{"formula": "monoclinic Sr3Ca3Ag4Zn2", "sg": "C2/m", "xc": "r2SCAN", "mean distance from Ca to its 8 nearest neighbours [Å]": 3.280, "mean distance from Sr to its 8 nearest neighbours [Å]": 3.280}